formula & system & theory & remark & iridium 4f7/2 electron binding energy below the Fermi level after calibration against a single experimental peak [eV] & Ir 4f7/2 binding energy shift relative to the substrate peak [eV] \\
\hline
Ir(111) slab with a p(2×2) array of O adatoms in threefold fcc positions (¼ monolayer) & surface Ir atom (bonded to 9 Ir, and to O of the adsorbate; 1.2 Å below the adsorbate-free surface's top heavy atom) beside intact adsorbed acetylacetone (enol), adsorbed at an areal density of 0.98/nm² & PBEsol ΔSCF on r²SCAN+rVV10 geometries & its lab check passed, but had no case like this; a bond of the surface opens & 60.82 & 0.01 \\